Computed values

HSE06 gives Sb replacing Zn (Sb_Zn) in cubic ordered Mg0.125Zn0.875Se (space group #216) (ordered alloy, Wyckoff position 4b, coordinated by 4 Se at an average distance of 2.47 Å) a distance between Sb and its nearest neighbor Se in the +2 charge state of 2.65 Å, an antimony displacement from the lattice site in the +2 charge state of 0.00 Å, a distance between Sb and its nearest neighbor Se in the +1 charge state of 2.69 Å, an antimony displacement from the lattice site in the +1 charge state of 0.14 Å, a distance between Sb and its nearest neighbor Se in the 0 charge state of 2.72 Å and an antimony displacement from the lattice site in the 0 charge state of 0.79 Å.